Simulation summary

Crystal  System  Method  Remark  Binding energy (positive if bound) relative to 2 free H atoms (Fermi level at the VBM of GaN) [eV]
Ga vacancy with added 2 H near the interface of pseudomorphic Al0.25Ga0.75N on GaN(0001)  4.2 Å into the Al0.25Ga0.75N from interface 1, the Ga face, (0001), of GaN against Al0.25Ga0.75N  r²SCAN  one site in one model; the defect moves or rebonds away from this site; a broken-symmetry spin state; not checked against measurements  9.24